Computed values

Task: estimate the LDA result for C2H6Mg (space group P21/c) (on the lattice of C2H6Zn) (remark: doubtful).
Answer: direction-averaged hole mass mh (harmonic mean) 1.773 mₑ

Task: estimate the LDA result for C15H26O3S (space group No. 1) (pressure: 1 GPa) (remark: doubtful: the cell may not be fully relaxed).
Answer: direction-averaged hole mass mh (harmonic mean) 3.907 mₑ

Q: What does r2SCAN-L give for carbon dioxide (space group No. 136) (remark: doubtful)?
A: The direction-averaged hole mass mh (harmonic mean) is 3.882 mₑ.

Task: estimate the r2SCAN result for Na2LiAg3C6 (space group No. 155).
Answer: direction-averaged hole mass mh (harmonic mean) 1.563 mₑ

Task: estimate the rVV10 result for C2N2O6S2 (space group No. 15) (pressure: 4.5 GPa) (remark: doubtful: the cell isn't fully relaxed).
Answer: direction-averaged hole mass mh (harmonic mean) 5.183 mₑ

Task: estimate the MN12-L result for rock-salt aluminum nitride (uniaxial strain ∥ [001]: +1.5%, transverse dimensions constant).
Answer: direction-averaged hole mass mh (harmonic mean) 0.629 mₑ

Task: estimate the r2SCAN+D3(BJ) result for Ba2In2O5 (space group Ima2) (-1% uniaxial strain along [010]) (remark: doubtful).
Answer: direction-averaged hole mass mh (harmonic mean) 0.704 mₑ

Task: estimate the PBEsol+D3(BJ) result for K3Rb3H4Br2 (space group C2) (remark: doubtful).
Answer: direction-averaged hole mass mh (harmonic mean) 2.813 mₑ

Q: What does r2SCAN give for Pb3Hg2S3Te2 (space group No. 119)?
A: The direction-averaged hole mass mh (harmonic mean) is 1.017 mₑ.

Q: What does r2SCAN give for SrZrSbAsO8 (space group No. 8) (remark: doubtful)?
A: The direction-averaged hole mass mh (harmonic mean) is 4.296 mₑ.

Task: estimate the HLE17 result for potassium cyanamide (space group No. 12) (remark: doubtful).
Answer: direction-averaged hole mass mh (harmonic mean) 4.106 mₑ

Task: estimate the optB88-vdW result for ordered W0.75Mo0.25Se1.5Te0.5 (space group No. 25) (shear strain of +2.25% between the [010] and [001] directions).
Answer: direction-averaged hole mass mh (harmonic mean) 0.631 mₑ